Calculated properties

When Cs2LiFeCl6 (Fm-3m) is calculated with optPBE-vdW (remark: not the ground state), the cell volume per atom is 26.5 Å3/atom.